First-principles data

[r2SCAN+rVV10 on rescaled r2SCAN geometries] Mo3Si (trimolybdenum silicide) in Pm-3n, V_Mo–N complex (remark: not checked against measurements): log10 of the vacancy concentration per host atom required to trap 50% of the N at 100 °C = -25.5, log10 of the vacancy concentration per host atom required to trap 50% of the N at 400 °C = -14.3, log10 of the vacancy concentration per host atom required to trap 50% of the N at 800 °C = -9.2